DD-PBE0 on HSE06 geometries run on β-gallium sesquioxide (space group C2/m, monoclinic), (Be_Ga–In_Ga) defect complex, charge 0, spin 1/2, on the Ga site with 4 O at a mean 1.84 Å and the Ga site with 6 O at a mean 2.00 Å, about C1 symmetry, nucleus: O with 3 Ga at 1.83 to 1.95 Å, 2.96 Å from the atom with the most spin finished: isotropic part of the ¹⁷O hyperfine tensor = -3.38 MHz, uniaxial hyperfine constant b of the oxygen-17 nucleus (A∥ = a + 2b) = -3.07 MHz, ¹⁷O quadrupole coupling constant = 5.21 MHz, Voronoi spin population of the atom = 0.015 electrons
r2SCAN run on Cu2O (space group Pn-3m), interstitial H, charge +1, Cs symmetry, local vibrational mode: the highest of 6 found about its light atoms, mainly a stretch of O-H (remark: the structure may be metastable in r2SCAN) finished: change in harmonic wavenumber upon deuteration at the defect's H site = -931.2 cm^-1, ratio of harmonic wavenumbers before and after replacing the H atom in the defect with deuterium = 1.373, harmonic isotopic shift on replacing ¹⁶O with ¹⁸O at a site 0.98 Å from the defect's H = -11.5 cm^-1
r2SCAN run on Al-substituted wurtzite ZnO (cation-site fraction 8.33%) with compensating cation vacancies (cation-site fraction 4.17%), zero stress, single Zn42Al4O48 SQS, homogeneous polarization switching via the nonpolar h-BN-like phase finished: spontaneous polarisation along c, taken as half the switched charge = 84.6 μC/cm²
HSE06 run on 4H-carborundum, Ru_i, spin-polarized, total moment 1 μB at charge state +1 and 0 μB at charge state 0, not the lowest-energy structure but a metastable one at charge state +1 (remark: one charge is never the lowest (negative U)) finished: E(+/0) - E_VBM = 1.50 eV, donor ionization energy (+/0) = 1.64 eV
r2SCAN+rVV10 run on diamond(111):H, one H on each outermost C, etch step (*C)3CH + O(g) → (*C)3C• + OH(g) (O• taking H), surface area of 0.88 nm² per cell (remark: this method missed its lab check on barriers; a spin crossing wasn't calculated; no saddle was found; semilocal DFT tends to lower or remove radicals' barriers; the barrier from the intact adsorbed state is unknown) finished: reaction barrier with respect to the path's starting point = 0.00 eV
optB86b-vdW run on an antiparallel bilayer of GaSe-type InS on SnSe2 in AbC AccA stacking, sites lettered from the bottom, anions in capitals, strained to a common lattice (remark: not checked against measurements) finished: theoretical band gap = 0.74 eV
rev-vdW-DF2 run on CH on the Al/Cu-terminated η2-CuAl(001) surface, with a the longest and b the shortest cell axis finished: Bader charge on the adsorbate (net) = -1.67 e, adsorbate-induced work function change, one adsorbate per 1.23 nm² = -0.05 eV, highest harmonic vibrational frequency of the adsorbate = 3011 cm^-1
r2SCAN ΔSCF on r2SCAN+rVV10 geometries run on bare In0.5Ga0.5As (110) substrate, C atom (bonded to 3 H and Si; one of 3 alike) of intact adsorbed SiMe3(NMe2), θ = 0.69 nm⁻² (remark: its lab check passed, but had no case like this; the alloy is an ordered stand-in) finished: BE(C 1s) relative to E_vac of the surface prior to adsorption (single-line experimental calibration) = 289.46 eV
HSE06 run on monoclinic zirconium(IV) oxide, Ni_Zr, charge -1, spin 1/2, about C1 symmetry, nucleus: Zr with 7 O at 2.05 to 2.30 Å, 3.8 Å from the atom with the most spin (remark: hardly checked against measurements for such a metal; the isotropic part lacks core polarization) finished: b(⁹¹Zr) (axial hf coupling, A∥ = a + 2b) = 1.01 MHz
transition-state theory on r2SCAN+rVV10 run on a single Ge adatom on Al(111) (remark: this method missed its lab check on barriers; the prefactor is assumed, and may be tenfold off; only a scale, as the barrier is under 3 kT) finished: site-to-site jump frequency per path along the easiest direction at 25 °C = 8.2e+11 s⁻¹, site-to-site jump frequency per path along the easiest direction at 100 °C = 1.5e+12 s⁻¹, site-to-site jump frequency per path along the easiest direction at 250 °C = 3.4e+12 s⁻¹, site-to-site jump frequency per path along the easiest direction at 400 °C = 5.7e+12 s⁻¹
rev-vdW-DF2 run on reaction Hf(NH2)Cp2Cl2* → HfCp2(NH)Cl2* + H* on Hf/N-terminated HfN(100) finished: dTS(N-H), breaking bond = 1.37 Å, absolute value of the transition-state imaginary frequency, frozen slab = 1405 cm^-1, net Bader charge of the adsorbate at the transition state = -1.85 e, ZPE correction to Ea,fwd = -0.13 eV
r2SCAN+rVV10 with PBEsol's Born charges and ε∞ run on rutile TiO2 with 1 Ti replaced by Ga and 1 by Sb in a supercell of 16 formula units, most stable configuration found, relaxed to zero stress, Fmm2, undistorted rutile axes a ≤ b, single-domain at 0 K, fixed strain (remark: this method missed its lab check; the cell is polar, so this may be a frozen ferroelectric's response; undoped rutile TiO2 comes out much too soft) finished: b-axis large-signal dielectric constant κ for a ±1 MV/cm field swing = 169, field-induced polarization along b at 1 MV/cm = 14.87 μC/cm², dielectric energy density at an applied field of 1 MV/cm in the b direction = 6.09 J/cm³
PBEsol on r2SCAN geometries run on interstitial Ir in amorphous ZrO2, charge +1, Fermi level at the gap centre, ⟨lowest-energy site⟩ averaged over the simulation cells (remark: not checked against measurements; a learned potential made the glass) finished: solution energy with bulk iridium as the reference state = 2.45 eV, E_sol vs. isolated Ir atom = -5.92 eV
r2SCAN molecular dynamics run on diantimony tritelluride, Sb recoil, tetradymite structure, 6 bonded Te neighbours, 140-atom simulation cell, 0 K, lattice from r2SCAN+rVV10, PKA velocity along [-0.07 1 -0.93 -0.04], misaligned 44° from the nearest bond direction, straight-line closest approach 2.0 Å to the Sb atom 3.8 Å downstream, single MD trajectory after a 9.95 eV recoil finished: number of surviving interstitials, off-site atoms and antisites = 2, number of replacement atoms (excluding antisites) = 0.00, distance between the initial and final positions of the primary knock-on atom (PKA) = 1.9 Å
r2SCAN+rVV10 run on bare Ge(100), with buckled dimers (p(2×2)), band of the C-H stretch of CH2 bonded to C and N (the lower in wavenumber of 2 such; one mode per cell) at the reacting site after the step Hf(NEtMe)4 → Hf(NEtMe)3* + NEtMe*, 1.3 nm² cell (remark: the product may have lower forms) finished: harmonic frequency ω = 2915 cm^-1, Morse estimate of the anharmonic vibrational wave number = 2782 cm^-1, harmonic wavenumber with deuterium substituted for hydrogen = 2128 cm^-1
PBEsol on rescaled r2SCAN geometries run on elemental ruthenium (space group P6_3/mmc, hexagonal), (0001) cleavage through a layer of substitutional Zn on Ru sites, 1 Zn per 4 primitive in-plane unit cells (planar density 3.95 × 10¹⁴ cm⁻²), electrically neutral cell, fracture plane between layers initially 2.13 Å apart (remark: not checked against measurements; may be of another magnetic state) finished: relaxed cleavage energy (sum over both faces) = 5.26 J/m²
PBE0-D3(BJ)//ωB97X-D3(BJ) run on the gas-phase protolysis Pt(CH3)(NH2)(CO)2 + NH3 → Pt(NH2)2(CO)2 + CH4 (remark: the same calculation in ωB97M-V missed its lab check on transition metals' reaction enthalpies) finished: heat of reaction ΔH at 298 K = 4.0 kJ mol⁻¹
transition-state theory on r2SCAN+rVV10 run on a-SrTiO3, reaction Sr-O + NH3 → Sr-NH2 + H-O of one molecule with one Sr-O bond, reacting bond 2.61 Å, picked for a low product, attacked Sr CN(O) = 8, leaving O CN = 1 Ti + 3 Sr, angles to the bond 87°/104°/159° (remark: not checked against measurements; a learned potential made the glass; other bonds change too; the attacked bond doesn't fully break; no tunnelling or back reaction) finished: pre-exponential factor including the ZPE term at 25 °C (log10 of the value in s⁻¹) = 15.2, pre-exponential factor including the ZPE term at 400 °C (log10 of the value in s⁻¹) = 14.0, pre-exponential factor including the ZPE term at 900 °C (log10 of the value in s⁻¹) = 13.7
r2SCAN + T-matrix and Boltzmann transport run on ZnInGaO4 (space group R3m), Ce on Zn's site, ordered model, charge +2, no free-carrier scattering, 1e20 defects/cm³, averaged over directions (remark: this method missed its lab check on dopants that give free carriers; the defect's scattering is probably a little low; the real, disordered material conducts heat much less well) finished: kL (T = 300 K, boundary scattering length 20 nm) = 4.60 W m-1 K-1, kL (T = 300 K, boundary scattering length 100 nm) = 6.85 W m-1 K-1, kL (T = 300 K, boundary scattering length 1000 nm) = 9.71 W m-1 K-1
r2SCAN run on interstitial K in amorphous Mo2C, inserted into the largest voids, then relaxed, average over sites (remark: a learned potential made the glass) finished: Bader charge of K at the saddle point of the lowest-barrier hop = 0.49 e, K Bader volume in the transition state for the lowest-barrier migration hop = 13.3 Å3, m_K at the transition state (TS) of the lowest-barrier hop = 0 μ_B, distance between K and the closest neighboring atom at the saddle point of the lowest-barrier jump = 2.40 Å
r2SCAN on HSE06 geometries run on hafnium zirconate (space group Pc, monoclinic), (Y_Hf–Y_Zr) defect complex, polar orthorhombic phase, Hf and Zr in alternate (001) planes, charge -1, spin 1/2, about C1 symmetry, nucleus: O with 1 Hf at 2.06 Å, 1 Zr at 2.11 Å and 2 Y at 2.20 to 2.98 Å, 2.66 Å from the atom with the most spin (remark: this charge is never the stable one; in a test radical the isotropic part was over 25% off the all-electron value) finished: isotropic part of the ¹⁷O hyperfine tensor = -13.5 MHz, uniaxial hyperfine constant b of the oxygen-17 nucleus (A∥ = a + 2b) = -12.4 MHz
r2SCAN run on O vacancy with extra H and F, near the a-Al2O3/a-SiO2 interface, d_int = 1.2 Å (in a-Al2O3, from interface #1) (remark: one site in one model; shallow levels aren't counted; includes a wider rearrangement of the stack) finished: equilibrium trap charge state with EF at Ev of a-Al2O3 = 2 e, stable charge state at the CBM of amorphous Al2O3 = 0.00 e
HSE06 on r2SCAN+rVV10 geometries run on a (001) superlattice of perovskite BaTiO3 and BaSnO3, 2 and 2 cation planes in turn, stress-free (remark: not checked against measurements) finished: formation energy relative to 0.5 perovskite BaTiO3 + 0.5 perovskite BaSnO3 = 6.0 meV per formula unit
LAK on r2SCAN geometries run on a-In–Ga–Zn–O with cation ratio In:Ga:Zn = 3:2:1, O atom (bonded to 1 In and 2 Ga; 3.14 Å from the defect) at an O vacancy holding one H (charge -1; as H on metal; the missing O was bonded to 1 In, 1 Ga and 1 Zn; nearest metals Zn at 1.9 Å, Ga at 1.9 Å, In at 2.2 Å, Ga at 3.2 Å and In at 3.7 Å) (remark: such values missed their lab check; a learned potential made the glass; metals trap two of the electrons, and in HSE06 such forms are almost never as stable as charge +1) finished: ¹⁷O QCC (C_Q) = 4.67 MHz